compound & space group & theory & remark & result \\
\hline
CrTh$_{2}$N$_{3}$ (013) & Immm, #71 & r2SCAN & - & surface formation energy 1.54 J m⁻² \\
NiSiB$_{2}$O$_{6}$ & C2/c, #15 & r²SCAN+U & - & bulk modulus B$_{0}$ 221 GPa \\
Ca2SnS4 & P21/m & r2SCAN & - & net magnetic moment μ 0.00 μB per atom \\
CaVO$_{2}$ & R$\bar{3}$m, #166 & r²SCANh & - & heat of formation -2.86 eV/atom \\
NaCaSb & F$\bar{4}$3m, #216 & r2SCAN & - & G 19 GPa; Young's modulus (Y) 46 GPa \\
Sr$_{2}$MgIn$_{2}$N$_{4}$ & C2/m, #12 & r2SCAN & - & mass per unit volume 5.50 g/cc; energy relative to the most stable decomposition products 58 meV/atom; E$_{coh}$ 3.82 eV/atom; electronic density of states at the Fermi level N(E$_{F}$) 0.07 per eV per atom \\
NaBaAlTeO6 & F-43m & r2SCAN & - & heat of formation -2.21 eV/atom \\
FeAlO$_{3}$ & C2/m, #12 & r²SCAN+U & - & G 71 GPa; Young's modulus (Y) 188 GPa \\
Ti$_{3}$Ta$_{2}$C$_{4}$ & C2/m, #12 & r²SCAN+DMFT at 600 K with a fixed double counting, paramagnetic & - & band gap of the paramagnetic state from DMFT 0.0 eV; ratio of the DMFT effective mass to the band mass 1.05; DMFT Sommerfeld coefficient per mole of formula units 5.7 mJ/(mol K²); largest DMFT instantaneous on-site magnetic moment (z component) 1.51 μ_B; maximum persistent local moment μ$_{loc}$ (one Cartesian component, paramagnetic DMFT) 0.05 μ_B \\
LaAgSb2O5 & P4/mbm & r²SCAN+rVV10 & - & mass per unit volume 7.09 g/cc; energy relative to the most stable decomposition products 295 meV/atom; E$_{coh}$ 4.77 eV/atom \\
Cs$_{2}$AgW(SH)S$_{4}$ & Pmm2, #25 & HSE06 & - & calculated bandgap energy 1.45 eV \\
TiIn$_{2}$Sn & Pmn2$_{1}$, #31 & r2SCAN & - & calculated bandgap energy 0.00 eV \\
Cs$_{4}$CdSbAs (11$\bar{2}$0) & R3m, #160 & r2SCAN & - & surface formation energy 0.22 J m⁻² \\
SrNiIrO$_{6}$ (11$\bar{2}$2) & P312, #149 & r²SCAN+U & - & surface formation energy 0.83 J m⁻² \\
BaMnNi$_{3}$ZnInGeAs & P4/nmm, #129 & r2SCAN & - & heat of formation -0.46 eV/atom \\
Ag$_{3}$Sn$_{5}$Bi$_{2}$ & P$\bar{3}$m1, #164 & r²SCAN+rVV10 & - & mass per unit volume 7.49 g/cc; energy relative to the most stable decomposition products 26 meV/atom; E$_{coh}$ 3.17 eV/atom; electronic density of states at the Fermi level N(E$_{F}$) 0.14 per eV per atom \\
Fe5Ga3O12 & Cm & r²SCAN+U & - & G 67 GPa; Young's modulus (Y) 179 GPa \\
Ca$_{3}$O$_{2}$ & Cmcm, #63 & r2SCAN & the magnetic order is undecided & maximum local magnetic moment 0.05 μ_B; volume magnetization μ$_{0M}$ 0.01 T; abs(P(E$_{F}$)) 13 % \\
Ti$_{3}$NbFe$_{8}$Sn$_{4}$ & Pm$\bar{3}$m, #221 & r2SCAN & - & heat of formation -0.10 eV/atom \\
CoRhPd$_{2}$ & P$\bar{6}$m2, #187 & r2SCAN & - & bulk modulus B$_{0}$ 201 GPa \\
Ti$_{4}$CoNi & F$\bar{4}$3m, #216 & r2SCAN & - & mass per unit volume 5.83 g/cc; energy relative to the most stable decomposition products 21 meV/atom; E$_{coh}$ 4.94 eV/atom; electronic density of states at the Fermi level N(E$_{F}$) 0.86 per eV per atom \\
SrSeS2 & P-421m & G0W0 from r²SCAN (with r²SCAN's spin-orbit coupling added) & - & calculated direct bandgap E$_{g}$,dir (G0W0 with SOC) 2.71 eV; calculated energy difference between the lowest direct and fundamental quasiparticle gaps (G₀W₀ including spin–orbit coupling) 0.00 eV \\
Cr$_{3}$Co$_{2}$SiC (311) & Fd$\bar{3}$m, #227 & r2SCAN & - & surface formation energy 2.82 J m⁻² \\
CuCoInO$_{4}$ & P2/m, #10 & r²SCAN+U & - & maximum local magnetic moment 2.78 μ_B; volume magnetization μ$_{0M}$ 0.00 T; energy change from FM to the most stable non-FM ordering -82 meV per magnetic atom \\